LAK on r2SCAN geometries predicts that an In atom (bonded to 5 O; 2.87 Å from the defect) at an O vacancy holding one H (charge -1; as H on metal; the missing O was bonded to 2 In and 1 Ga; nearest metals In at 1.4 Å, In at 2.1 Å, Ga at 2.7 Å, Ga at 3.2 Å and Zn at 3.2 Å) in a-InGaZnO4 at a low density of 5.53 g/cm³ (remark: such values missed their lab check, which had only other elements; a learned potential made the glass; it may ionize in a larger cell; metals trap two of the electrons, and in HSE06 such forms are almost never as stable as charge +1) has a quadrupole coupling C_Q of ¹¹⁵In of -85 MHz.